DFT results

compound  case  functional  remark  smallest bond length d(Ir–Ir) [Å]  max. Ir-Ir bond distance [Å]  Ir–O bond length to the adsorbate [Å]
pristine iridium (111) substrate  surface Ir atom (bonded to 9 Ir, and to O of the adsorbate; 0.1 Å above the adsorbate-free surface's top heavy atom; one of 3 alike) beside reacted N2O (split into N2 (on Ir) and O (on Ir)), coverage 0.98 per nm²  r²SCAN+rVV10  other products may be lower  2.67  2.80  2.04